Calculated properties

| compound | case | theory | remark | result |
|---|---|---|---|---|
| gas-phase reaction Hf(CH3)2Cp2 + SiCl(OSiH3)3 → Hf(CH3)Cp2Cl + Si(CH3)(OSiH3)3 | second reactant: a molecular model of a chloride; surface modeled: silica | ωB97X-D3(BJ) | - | bond length r(Hf–C) (reactant 1, reacting bond) 2.25 Å; Mayer bond order of the reacting Hf-C bond in the first reactant 1.07; atomic charge of Hf in the first reactant from Hirshfeld population analysis 0.53 e; reacting Si-Cl bond distance in reactant 2 2.06 Å; Si-Cl Mayer BO (reacting bond, reactant 2) 1.12; reaction-site Si charge in the second reactant from Hirshfeld population analysis 0.57 e |
| transition state of the gas-phase reaction Hf(MeCp)2(CH3)2 + B(OH)(OSiH3)2 → Hf(OB(OSiH3)2)(MeCp)(CH3)2 + MeCpH | singlet path; second reactant: a molecular model of boron's hydroxyl; surface modeled: silica; MeCpH: 1-methylcyclopentadiene | ωB97X-D3(BJ) | - | d(Hf–C) of the breaking bond 2.63 Å; Mayer bond order of the breaking Hf–C bond 0.69; d(H–O) of the breaking bond 1.25 Å; Mayer bond order of the breaking H–O bond 0.30; d(Hf–O) of the forming bond 2.18 Å; Mayer bond order of the forming Hf-O bond 0.43 |
| gas-phase reaction HfCpCl3 + Si(CH3)(OSiH3)3 → Hf(CH3)Cl3 + Si(OSiH3)3(cyclo[CHCHCHCHCH]) | second reactant: a molecular model of a methyl; surface modeled: a low-k organosilicate | ωB97X-D3(BJ) | - | length of the new hafnium–carbon bond in the first reaction product 2.17 Å; first-product Mayer bond order for the newly created Hf–C bond 1.10; Hirshfeld charge of Hf in the first product 0.68 e; distance between the newly bonded Si and C atoms in the second product 1.87 Å; Mayer bond order between the newly bonded Si and C atoms in the second product 0.98; q_Hirshfeld(Si) at the reaction site in the second product 0.56 e |
| gaseous Hf(CH2tBu)Cl3 | - | PBE0-D3(BJ) | - | Hf-C bond distance, center to ligand 2.167 Å; Hf-Cl bond distance, center to ligand 2.318 Å; intrinsic atomic orbital (IAO) charge of the central Hf atom 1.28 e; QTAIM charge on the central Hf 2.37 e |
| gas-phase reaction Hf(CH3O)3Cp + HOSiH2OSiH2OH → Hf(OSiH2OSiH2OH)(CH3O)3 + CpH | second reactant: a molecular model of a pair of neighbouring silanols; surface modeled: silica | ωB97X-D3(BJ) | - | bond length r(Hf–C) (reactant 1, reacting bond) 2.51 Å; Mayer bond order of the reacting Hf-C bond in the first reactant 1.56; atomic charge of Hf in the first reactant from Hirshfeld population analysis 0.73 e; reacting H-O bond distance in reactant 2 0.97 Å; H-O Mayer BO (reacting bond, reactant 2) 0.93 |
| transition state of the gas-phase reaction Hf(CH3)2Cp2 + Si(O)(OSiH3)2 → Hf(OSi(OSiH3)2(cyclo[CHCHCHCHCH]))(CH3)2Cp | singlet path; second reactant: a molecular model of a silanone, which is an Si=O; surface modeled: silica | ωB97X-D3(BJ) | - | d(Hf–C) of the breaking bond 2.56 Å; Mayer bond order of the breaking Hf–C bond 1.40; d(Hf–O) of the forming bond 2.68 Å; Mayer bond order of the forming Hf-O bond 0.21; d(Si–C) of the forming bond 2.78 Å; Mayer bond order of the forming Si-C bond 0.11 |
| the gas-phase reaction Hf(N(CH3)2)3Cp + SiH3OH → Hf(N(CH3)2)3(OSiH3) + CpH | second reactant: a molecular model of a lone silanol, in its smallest model; surface modeled: silica | ωB97X-D3(BJ) | - | bond length r(Hf–C) (reactant 1, reacting bond) 2.51 Å; Mayer bond order of the reacting Hf-C bond in the first reactant 1.60; atomic charge of Hf in the first reactant from Hirshfeld population analysis 0.63 e; reacting H-O bond distance in reactant 2 0.96 Å; H-O Mayer BO (reacting bond, reactant 2) 0.94 |
| transition state of the gas-phase reaction Hf(N(CH3)2)3Cp + Si(NH2)4 → Hf(NHSi(NH2)3)(N(CH3)2)3 + CpH | singlet path; second reactant: a molecular model of an amino group; surface modeled: silicon nitride | ωB97X-D3(BJ) | another of the model's groups binds in the highest saddle, which may lie too low | d(Hf–C) of the breaking bond 3.05 Å; Mayer bond order of the breaking Hf–C bond 0.45; d(H–N) of the breaking bond 1.40 Å; Mayer bond order of the breaking H–N bond 0.29; d(Hf–N) of the forming bond 2.26 Å; Mayer bond order of the forming Hf-N bond 0.58 |
| gaseous HfMe4⁻ | doublet, anion of: tetramethylhafnium | ωB97X-D3(BJ) | the ion is at best metastable | distance from the hafnium centre to a ligand carbon atom 2.298 Å; C-Hf-C bond angle (min.) 97 deg; largest ∠C–Hf–C 138 deg |
| reactant complex of the gas-phase reaction HfCp2Cl2 + HOSiH2OSiH2OH → Hf(OSiH2OSiH2OH)CpCl2 + CpH | singlet; path: direct proton transfer from the second OH; second reactant: a molecular model of a pair of neighbouring silanols; surface modeled: silica | ωB97X-D3(BJ) | - | interatomic distance R(Hf-C) for the bond cleaved during the reaction 2.46 Å; Mayer bond index of the Hf-C bond that the reaction cleaves 1.93; interatomic distance R(H-O) for the bond cleaved during the reaction 0.97 Å; Hf-O internuclear distance for the bond formed in going from reactants to products 3.97 Å; bond order (Mayer) of the Hf–O bond formed on going from reactants to products 0.05; H-C internuclear distance for the bond formed in going from reactants to products 3.11 Å |
| gaseous HfMe(NMe2)⁻ | doublet, anion of: (dimethylamido)(methyl)hafnium | ωB97X-D3(BJ) | more diffuse functions might bind the anion more | distance from the hafnium centre to a ligand carbon atom 2.249 Å; Hf–N interatomic distance 2.069 Å; θ(C–Hf–N) 132 deg |
| gaseous HfEt | name: ethylhafnium | ωB97X-D3(BJ) | - | distance from the hafnium centre to a ligand carbon atom 2.167 Å |
| transition state of the gas-phase reaction Hf(MeCp)2(CH3)2 + Si(NH2)4 → Hf(MeCp)2(CH3)(NH2) + Si(CH3)(NH2)3 | singlet path; second reactant: a molecular model of an amino group; surface modeled: silicon nitride | ωB97X-D3(BJ) | another of the model's groups binds in the highest saddle, which may lie too low | d(Hf–C) of the breaking bond 2.54 Å; Mayer bond order of the breaking Hf–C bond 0.65; d(Si–N) of the breaking bond 1.78 Å; Mayer bond order of the breaking Si–N bond 0.96; d(Hf–N) of the forming bond 2.35 Å; Mayer bond order of the forming Hf-N bond 0.52 |
| transition state of the gas-phase reaction Hf(CH3O)(MeCp)2(CH3) + cyclo[NHSiH2NHSiH2] → Hf(cyclo[NSiH2NHSiH2])(CH3O)(MeCp)2 + CH4 | singlet path; second reactant: a molecular model of a silazane ring of two Si; surface modeled: silicon nitride | ωB97X-D3(BJ) | - | d(Hf–C) of the breaking bond 2.62 Å; Mayer bond order of the breaking Hf–C bond 0.66; d(H–N) of the breaking bond 1.20 Å; Mayer bond order of the breaking H–N bond 0.40; d(Hf–N) of the forming bond 2.28 Å; Mayer bond order of the forming Hf-N bond 0.50 |
| the transition state of the gas-phase reaction Hf(CH3)2Cp2 + Si(NH2)4 → Hf(NHSi(NH2)3)(CH3)2Cp + CpH | singlet path; second reactant: a molecular model of an amino group; surface modeled: silicon nitride | ωB97X-D3(BJ) | another of the model's groups binds in the highest saddle, which may lie too low | d(Hf–C) of the breaking bond 3.18 Å; Mayer bond order of the breaking Hf–C bond 0.39; d(H–N) of the breaking bond 1.37 Å; Mayer bond order of the breaking H–N bond 0.32; d(Hf–N) of the forming bond 2.24 Å; Mayer bond order of the forming Hf-N bond 0.63 |
| gaseous Hf(CH2Ph)(NMe2)3 | - | PBE0-D3(BJ) | - | Hf-C bond distance, center to ligand 2.268 Å; Hf-N bond distance, center to ligand 2.019 Å; intrinsic atomic orbital (IAO) charge of the central Hf atom 1.36 e; QTAIM charge on the central Hf 2.38 e |
| transition state of the gas-phase reaction HfCpCl3 + SiH(NH2)3 → HfHCl3 + Si(NH2)3(cyclo[CHCHCHCHCH]) | singlet path; second reactant: a molecular model of a hydride on nitride; surface modeled: silicon nitride | ωB97X-D3(BJ) | another of the model's groups binds in the highest saddle, which may lie too low | d(Hf–C) of the breaking bond 2.55 Å; Mayer bond order of the breaking Hf–C bond 0.50; d(Si–H) of the breaking bond 1.62 Å; Mayer bond order of the breaking Si–H bond 0.55; d(Hf–H) of the forming bond 2.05 Å; Mayer bond order of the forming Hf-H bond 0.40 |
| transition state of the gas-phase reaction Hf(MeCp)2(CH3)2 + SiH3OH → Hf(OSiH3)(MeCp)2(CH3) + CH4 | singlet path; second reactant: a molecular model of a lone silanol, in its smallest model; surface modeled: silica | ωB97X-D3(BJ) | - | d(Hf–C) of the breaking bond 2.52 Å; Mayer bond order of the breaking Hf–C bond 0.73; d(H–O) of the breaking bond 1.05 Å; Mayer bond order of the breaking H–O bond 0.60; d(Hf–O) of the forming bond 2.30 Å; Mayer bond order of the forming Hf-O bond 0.40 |
| gas-phase reaction Hf(N(CH3)2)3Cp + cyclo[NHSiH2NHSiH2] → Hf(cyclo[NSiH2NHSiH2])(N(CH3)2)3 + CpH | second reactant: a molecular model of a silazane ring of two Si; surface modeled: silicon nitride | ωB97X-D3(BJ) | - | bond length r(Hf–C) (reactant 1, reacting bond) 2.51 Å; Mayer bond order of the reacting Hf-C bond in the first reactant 1.60; atomic charge of Hf in the first reactant from Hirshfeld population analysis 0.63 e |
| reactant complex of the gas-phase reaction Hf(CH3)2Cp2 + Si(O)(OSiH3)2 → Hf(OSi(OSiH3)2(cyclo[CHCHCHCHCH]))(CH3)2Cp | singlet; second reactant: a molecular model of a silanone, which is an Si=O; surface modeled: silica | ωB97X-D3(BJ) | - | interatomic distance R(Hf-C) for the bond cleaved during the reaction 2.50 Å; Mayer bond index of the Hf-C bond that the reaction cleaves 1.45; Hf-O internuclear distance for the bond formed in going from reactants to products 5.25 Å; bond order (Mayer) of the Hf–O bond formed on going from reactants to products 0.00; Si-C internuclear distance for the bond formed in going from reactants to products 2.29 Å; bond order (Mayer) of the Si–C bond formed on going from reactants to products 0.33 |
| the gas-phase reaction Hf(CH3)2Cp2 + cyclo[CH2SiH2CH2SiH2] → Hf(CH2SiH2CH2SiH2(cyclo[CHCHCHCHCH]))(CH3)2Cp | second reactant: a molecular model of a carbosilane ring of two Si; surface modeled: a low-k organosilicate | ωB97X-D3(BJ) | - | Hf···C distance for the cleaved bond in the product 5.06 Å; Mayer bond order between the formerly bonded Hf and C atoms in the product 0.00; product Hf-C bond length (bond formed by the reaction) 2.24 Å; Hf–C Mayer bond order in the product (new bond) 0.89; product Si-C bond length (bond formed by the reaction) 1.90 Å; Si–C Mayer bond order in the product (new bond) 0.91 |
| the reactant complex of the gas-phase reaction HfCpCl3 + Si(OOH)(OSiH3)3 → Hf(OOSi(OSiH3)3)Cl3 + CpH | singlet; second reactant: a molecular model of a hydroperoxide; surface modeled: silica | ωB97X-D3(BJ) | - | interatomic distance R(Hf-C) for the bond cleaved during the reaction 2.46 Å; Mayer bond index of the Hf-C bond that the reaction cleaves 1.97; interatomic distance R(H-O) for the bond cleaved during the reaction 0.99 Å; Mayer bond index of the H-O bond that the reaction cleaves 0.89; Hf-O internuclear distance for the bond formed in going from reactants to products 3.18 Å; bond order (Mayer) of the Hf–O bond formed on going from reactants to products 0.06 |
| the reactant complex of the gas-phase reaction Hf(CH3)2Cp2 + Si(OH)(OSiH3)3 → Hf(OSi(OSiH3)3)(CH3)Cp2 + CH4 | singlet; second reactant: a molecular model of a lone silanol; surface modeled: silica | ωB97X-D3(BJ) | - | interatomic distance R(Hf-C) for the bond cleaved during the reaction 2.28 Å; Mayer bond index of the Hf-C bond that the reaction cleaves 0.99; interatomic distance R(H-O) for the bond cleaved during the reaction 0.97 Å; Mayer bond index of the H-O bond that the reaction cleaves 0.86; Hf-O internuclear distance for the bond formed in going from reactants to products 4.02 Å; bond order (Mayer) of the Hf–O bond formed on going from reactants to products 0.02 |